We ran PBE+D3 on rhombohedral In4AlGa3O12 (R3, rhombohedral) (remark: doubtful: it includes the strain energy of another functional's geometry) and found that its energy of mixing from InAlO3 and InGaO3 in the R3c structure is 3.678 meV/atom.

When rhombohedral In2AlGaO6 (R3, rhombohedral) is calculated with r²SCAN (remark: doubtful: it includes the strain energy of another functional's geometry), the energy of mixing from InAlO3 and InGaO3 in the R3c structure is 3.346 meV/atom.